Calculated properties

Calculations on Ag5In2F12 [C2/m, monoclinic] with DFT (r2SCAN) yield an average Bader volume per Ag atom of 18.6 Å³, an average Bader volume per In atom of 10.5 Å³ and an average Bader volume per F atom of 12.5 Å³.
With r2SCAN+rVV10, we obtain for C9H9NO2 [P-1, triclinic] an average Bader volume per C atom of 9.0 Å³, an average Bader volume per H atom of 6.0 Å³, an average Bader volume per O atom of 16.5 Å³ and an average Bader volume per N atom of 14.2 Å³.
Calculations on Ba3Ag4Au2 [C2/m, monoclinic] with DFT (r2SCAN) yield an average Bader volume per Ba atom of 28.0 Å³, an average Bader volume per Ag atom of 28.4 Å³ and an average Bader volume per Au atom of 32.6 Å³.
Calculations on Ni2CoSe4 [P-1, triclinic] with DFT (r2SCAN) yield an average Bader volume per Ni atom of 11.3 Å³, an average Bader volume per Co atom of 10.7 Å³ and an average Bader volume per Se atom of 21.2 Å³.
Calculations on Co3TeO8 [P6_3mc, hexagonal] with r2SCAN+U yield an average Bader volume per Co atom of 7.0 Å³, an average Bader volume per Te atom of 9.0 Å³ and an average Bader volume per O atom of 11.6 Å³.
With DFT (r2SCAN), we obtain for ZnIn4Ga3 [C2/m, monoclinic] an average Bader volume per Zn atom of 16.4 Å³, an average Bader volume per In atom of 25.5 Å³ and an average Bader volume per Ga atom of 19.3 Å³.
Calculations on Cs2Hg(CO3)2 [C2/m, monoclinic] with DFT (r2SCAN) yield an average Bader volume per Cs atom of 35.8 Å³, an average Bader volume per Hg atom of 22.6 Å³, an average Bader volume per C atom of 3.4 Å³ and an average Bader volume per O atom of 16.3 Å³.
With DFT (r2SCAN), we obtain for Pb2P3O10 [Cm, monoclinic] an average Bader volume per Pb atom of 19.9 Å³, an average Bader volume per P atom of 2.9 Å³ and an average Bader volume per O atom of 15.1 Å³.